Q: What does DFT-r2SCAN give for Au2V4C2N(0001) surface [P-3m1]?
A: The surface energy is 0.94 J/m².

Q: What does DFT-r2SCAN give for Mo2RuIn17SbO36 [P1]?
A: The density ρ is 7.05 g/cm³, the decomposition energy ΔE_d (compound minus competing phases) is 45 meV atom⁻¹ and the E_coh per atom is 4.66 eV atom⁻¹.

Q: What does r2SCAN+U give for MoY2O6 [C2]?
A: The calculated electronic band gap is 2.78 eV.

Q: What does DFT-r2SCAN give for Sn7BeCo16Fe7P [I4mm]?
A: The formation energy per atom is -0.06 eV atom⁻¹.

Q: What does DFT-r2SCAN give for Zr28CuC24 [R-3] (no spin)?
A: The formation energy per atom is -0.94 eV atom⁻¹.

Task: estimate the DFT-r2SCAN result for Zr4ON3(100) surface [Pm-3m].
Answer: surface energy 1.48 J/m²

Q: What does DFT-r2SCAN give for the (112) surface of KNa2VO4 [I-42m]?
A: The surface energy is 0.64 J/m².

Task: estimate the DFT-r2SCAN result for CsLiMg4B10F40 [P-1].
Answer: net magnetic moment μ 0.00 μB/atom

Task: estimate the DFT-r2SCAN result for Mo3Sb [P4/nmm].
Answer: density ρ 9.19 g/cm³, decomposition energy ΔE_d (compound minus competing phases) 41 meV atom⁻¹, E_coh per atom 4.82 eV atom⁻¹ and D(E_F) 0.30 per eV per atom

Q: What does DFT-r2SCAN give for Pt3Si(111) surface [Pm-3m]?
A: The non-dissociative H2O adsorption energy with the r2SCAN functional is -0.53 eV.

Task: estimate the DFT-HSE06 result for CuAgSrSiSe4 [I-4].
Answer: volume per atom 24.2 A^3/atom

Q: What does derived from HSE06, and from the study of a defect (r2SCAN+rVV10, against HSE06's band edges) give for substitutional Cs on the Ba site in MgBa2H6 [R-3m]?
A: The ΔE between dopant acceptor level E_A and nearest band edge is 1.71 eV.

Task: estimate the DFT-r2SCAN result for MgY2GeO6(010) surface [P21/c] (against: Si).
Answer: semilocal ionisation potential IP = E_vac − E_V 7.05 eV and electron affinity (semilocal DFT) 1.34 eV

Task: estimate the DFT-r2SCAN result for SrGe [Pnma] (remark: another defect is cheaper).
Answer: formation energy of the most stable exchange antisite pair 3.49 eV

Task: estimate the HSE06 with spin-orbit coupling result for In4Na2K3I9 [I4/mmm].
Answer: HSE06 direct–fundamental gap difference including SOC 0.00 eV and HSE06 band gap reduction due to spin-orbit coupling 0.07 eV

Q: What does DFT-HSE06 give for W5Sr7O22 [P-1]?
A: The calculated E_g^dir is 4.21 eV and the density ρ is 5.79 g/cm³.

Task: estimate the DFT-r2SCAN result for Ca5Tb4Ge10 [Cmmm].
Answer: incompressibility 63 GPa

Task: estimate the DFT-r2SCAN result for Hf10Y9N20 [P-1].
Answer: density ρ 9.30 g/cm³, decomposition energy ΔE_d (compound minus competing phases) 61 meV atom⁻¹, E_coh per atom 6.95 eV atom⁻¹ and D(E_F) 0.17 per eV per atom

Task: estimate the r2SCAN+rVV10 result for Ga3ZnCdAs3Se2 [Cm].
Answer: calculated E_g^dir 1.00 eV

Task: estimate the DFT-HSE06 result for Hf5ScLi13N12 [P31m].
Answer: calculated E_g (with SOC) 2.46 eV

Task: estimate the r2SCAN+U result for Mo3Mn2Cu2O12 [P212121].
Answer: volume per atom 13.1 A^3/atom

Task: estimate the DFT-HSE06 result for CaTe2O5 [Pbcn].
Answer: calculated E_g^dir 3.90 eV

Task: estimate the r2SCAN+rVV10 result for MoWTe4 [Pmn21].
Answer: net magnetic moment μ 0.00 μB/atom

Task: estimate the a learned potential, on a structure that the potential relaxed and DFT didn't result for RhRuSi2 [Fm-3m].
Answer: MLIP-relaxed volume (no DFT relaxation) 12.55 A^3/atom, formation energy from a machine-learning potential on its own relaxed structure without DFT relaxation -0.525 eV atom⁻¹ and ML-potential decomposition energy (negative if stable, structure relaxed by the potential and not by DFT) 218 meV atom⁻¹

Q: What does DFT-r2SCAN give for MoKO3 [Pm-3m]?
A: The calculated electronic band gap is 0.00 eV.

Task: estimate the r2SCAN+rVV10 result for AlSbO4 [I41md].
Answer: volume per atom 10.2 A^3/atom

Q: What does DFT-r2SCAN give for Ga26NbTi9KO5 [I4mm]?
A: The formation energy per atom is -0.83 eV atom⁻¹.

Q: What does r2SCAN+rVV10 give for Ca3CdO4 [P-3m1]?
A: The net magnetic moment μ is 0.00 μB/atom.

Q: What does DFT-r2SCAN give for Hg4Ti5 [I4/mmm]?
A: The volume per atom is 18.6 A^3/atom.

Q: What does DFT-r2SCAN give for the (211) surface of Ni8Si [I4/mmm]?
A: The surface energy is 2.38 J/m².

Q: What does DFT-r2SCAN give for CoTaB3(131) surface [Cmcm] (without spin polarization)?
A: The work function is 4.67 eV.

Task: estimate the G0W0 from r2SCAN result for GaAsO4 [Pnma].
Answer: calculated G0W0 band gap 5.54 eV